HfIr<sub>6</sub>Si<sub>4</sub> in #187, neutral antisite hafnium on the iridium sublattice (11-fold site), 33-atom cell, from the pure elements by DFT (r2SCAN) => formation energy 0.16 eV
Sc4PdAg3 in P4/mmm, neutral Ag-on-Sc antisite (8-fold site), 32-atom cell, from the pure elements by r2SCAN+D3(BJ) => formation energy 0.79 eV
MnFeAl<sub>2</sub> in #225 by MACE-MPA-0 (machine-learned potential) => bulk modulus B<sub>0</sub> 105 GPa
(010) AlCu surface in #11, 11.9 Å film by MS-PBEl => electronic DOS in a window of about ±0.2 eV centered on the Fermi energy 0.300 states/eV per atom